Computed values

compound & space group & functional & electrons per atom (filled shells, Ge 4s) & band centre from the Fermi level (filled shells, Ge 4s) [eV] & electrons per atom (filled shells, Ge 4p) & band centre from the Fermi level (filled shells, Ge 4p) [eV] \\
\hline
Sr2Au3Sn4Ge & P-4m2 & DFT-r2SCAN & 1.6 & -8.40 & 2.8 & -3.68 \\